Q: What does rev-vdW-DF2 give for the band of the symmetric Hf-Cl stretch of Cl bonded to Hf (one mode per cell) at the reacting site after the step Zn-O-H* + HfCl4 → Zn-O-HfCl3* + HCl (earlier: ZnMe2 binds at O-H and loses Me as CH4, then H2O replaces the grafted group's Me with OH, releasing CH4) on (101) surface of α-cristobalite SiO2 with 4.9 Q³ silanols/nm² (1.6 nm² cell) (remark: not checked against measurements; the product may have lower forms; less sure, as it couples to atoms that were held)?
A: The infrared band strength per cell for out-of-plane polarisation is 3.0 km/mol.